hybrid DFT (HSE06) gives an O vacancy in amorphous InGaZnO4 of low density (5.24 g/cm³) (168-atom sample no. 1) (remark: a learned potential made the glass; not checked against measurements; corrected for the glass's own relaxation) a long-range migration barrier from the deepest site (charge +2) of 1.37 eV.